Calculated properties

Within r2SCAN+DMFT at 600 K with a fixed double counting, paramagnetic, with an assumed rate for phonons, tetragonal MnFe [#123] (double counting: fixed, bands: r2scan, kelvin: 600) is found to have an electrical resistivity at 600 K from dynamical mean-field theory of 63 micro-ohm cm and a DMFT Seebeck coefficient at 600 K of 0.0 μV/K.
monoclinic MnFe3Ga [#11] was studied in r2SCAN+DMFT at 600 K with a fixed double counting, paramagnetic, with an assumed rate for phonons, where its electrical resistivity at 600 K from dynamical mean-field theory equals 142 micro-ohm cm and its paramagnetic DMFT Seebeck coefficient at 600 K equals -4 μV/K.